With RPBE+D3, we obtain for InGaAl3P2As3 (Cm) (remark: doubtful: it includes the strain energy of another functional's geometry) an energy of mixing from Ga2Al3P2As3 and In2Al3P2As3 in the Cm structure of -0.608 meV/atom.

With PBE+D4, we obtain for a (111)-oriented surface of fcc Au (film thickness 11.8 Å) a density of states within about 0.2 eV of the Fermi level of 0.312 states/eV per atom.

With r²SCAN+D3(BJ), we obtain for Cd2AsCl (P3m1) (remark: doubtful: it includes the strain energy of another functional's geometry) a formation energy of -0.48 eV per atom.

Calculations on the (110) surface of chalcopyrite CdGeAs2 (I-42d) (4.2 Å film) with DFT (PBE) (remark: doubtful: it includes the strain energy of another functional's geometry) yield a surface energy of 0.37 J/m².